DFT results

When the Mg₄AgCu (100) surface in I422 (t_film = 13.0 Å) is calculated with DFT (LDA) (remark: doubtful: it includes the strain energy of another functional's geometry), the surface energy is 1.13 J/m2.
We ran hybrid DFT (HSE06) on the (110) surface of Au5Cu3 in P4/mmm (6.0 Å film) (remark: doubtful: it includes the strain energy of another functional's geometry) and found that its surface energy is 1.10 J/m2.
When the FeCo₃Ga₂ (110) surface in P4/mmm (t_film = 8.0 Å) is calculated with DFT-PBEsol, the surface energy is 2.00 J/m2.
We ran SevenNet-l3i5 (machine-learned potential) on the Ta₄MnSi (101) surface in P4/mcc (t_film = 3.9 Å) and found that its surface energy is 2.14 J/m2.
When the Sn₅SSe₄ (100) surface in C2/m (t_film = 12.1 Å) is calculated with PET-OMat-S (machine-learned potential) (remark: doubtful: the cells may differ in a second way, such as a distortion that only some of them made, so their differences needn't come from the stated change), the surface energy is 0.17 J/m2.
We ran r2SCAN+SOC on the LaAu₄ (001) surface in I4/mmm (t_film = 7.2 Å) and found that its surface energy is 0.86 J/m2.
We ran DFT (r2SCAN) on the MgLaPt (100) surface in P4/nmm (t_film = 10.5 Å) and found that its surface energy is 0.97 J/m2.
When the Fr₂TaCl₆ (111) surface in Fm-3m (t_film = 18.0 Å) is calculated with DFT (r2SCAN), the surface energy is 0.09 J/m2.
When the (10-10) surface of Ag5Cu4 in P31m (12.4 Å film) is calculated with DFT (r2SCAN), the surface energy is 1.13 J/m2.
We ran rev-vdW-DF2 on the HfZr₂N (100) surface in Cmc2₁ (t_film = 6.4 Å) (remark: doubtful: it includes the strain energy of another functional's geometry) and found that its surface energy is 2.30 J/m2.
We ran hybrid DFT (HSE06) on the TiTa (010) surface in Cmmm (t_film = 8.0 Å) (remark: doubtful: it includes the strain energy of another functional's geometry) and found that its surface energy is 1.55 J/m2.
We ran hybrid DFT (HSE06) on the copper tungstate (001) surface in P2₁/c (t_film = 7.9 Å) (remark: not the ground state) and found that its surface energy is 0.60 J/m2.
We ran DFT (r2SCAN) on the InGeBr₃ (10-11) surface in R-3 (t_film = 12.2 Å) (remark: doubtful: it includes the strain energy of another functional's geometry) and found that its surface energy is 0.05 J/m2.
We ran DFT (r2SCAN) on the CuZnOS (11-20) surface in P3m1 (t_film = 6.6 Å) (remark: doubtful: it includes the strain energy of another functional's geometry) and found that its surface energy is 0.60 J/m2.
We ran DFT (r2SCAN) on the MgSc₂Au₄In (11-20) surface in R-3m (t_film = 7.0 Å) and found that its surface energy is 1.08 J/m2.
We ran rev-vdW-DF2 on the Mg₃Au₄Zn (110) surface in P4/mmm (t_film = 6.9 Å) (remark: doubtful: it includes the strain energy of another functional's geometry) and found that its surface energy is 0.99 J/m2.
We ran AM05 on the RuCoGaGe (110) surface in F-43m (t_film = 4.2 Å) (remark: doubtful: it includes the strain energy of another functional's geometry) and found that its surface energy is 1.70 J/m2.
When the (001) surface of TiMoSi in Pnma (12.0 Å film) is calculated with PET-OMAD-S (machine-learned potential), the surface energy is 2.55 J/m2.
We ran SOGGA on the Y₃RhPd₂InSn₂ (010) surface in Amm2 (t_film = 13.3 Å) (remark: doubtful: it includes the strain energy of another functional's geometry) and found that its surface energy is 1.49 J/m2.
We ran TM on the LuYO₄ (010) surface in Cm (t_film = 7.3 Å) (remark: doubtful: it includes the strain energy of another functional's geometry) and found that its surface energy is 1.58 J/m2.
We ran DFT-PBEsol on the Mg₂PbF₆ (11-20) surface in P-31m (t_film = 10.6 Å) and found that its surface energy is 0.56 J/m2.
When the TiPt₅ (100) surface in Cmmm (t_film = 5.8 Å) is calculated with DFT (r2SCAN), the surface energy is 2.32 J/m2.
We ran DFT-PBEsol on the BaZrWN₄ (110) surface in P2₁/m (t_film = 8.0 Å) (remark: doubtful: the cells may differ in a second way, such as a distortion that only some of them made, so their differences needn't come from the stated change) and found that its surface energy is 0.85 J/m2.
When the WIr₅Al₄ (110) surface in P4/mmm (t_film = 4.1 Å) is calculated with DFT-PBEsol, the surface energy is 2.68 J/m2.
When the Ca₂Ir₂InSn₃ (010) surface in Cm (t_film = 6.5 Å) is calculated with DFT (r2SCAN), the surface energy is 1.16 J/m2.
We ran r2SCAN+D3(BJ)-ATM on the CaP₄ (010) surface in P2₁/c (t_film = 10.3 Å) and found that its surface energy is 0.94 J/m2.
We ran DFT-PBEsol on the ZrPdAg (110) surface in I4mm (t_film = 9.8 Å) and found that its surface energy is 1.56 J/m2.
We ran PET-OMAD-S (machine-learned potential) on the ScPdAuZn (110) surface in F-43m (t_film = 13.5 Å) and found that its surface energy is 1.19 J/m2.
We ran DFT (r2SCAN) on the Zr₂RuGe₂ (100) surface in P4/mbm (t_film = 12.9 Å) and found that its surface energy is 2.01 J/m2.
We ran DFT (r2SCAN) on the (11-20) surface of PtCu2Al2 in P3m1 (8.1 Å film) and found that its surface energy is 1.48 J/m2.
We ran MACE-MPA-0 (machine-learned potential) on the rhombohedral neodymium oxyfluoride (11-20) surface (t_film = 5.9 Å) and found that its surface energy is 0.99 J/m2.
When the (010) surface of PtNi3 in C2/m (5.2 Å film) is calculated with hybrid DFT (HSE06) (remark: doubtful: it includes the strain energy of another functional's geometry), the surface energy is 1.88 J/m2.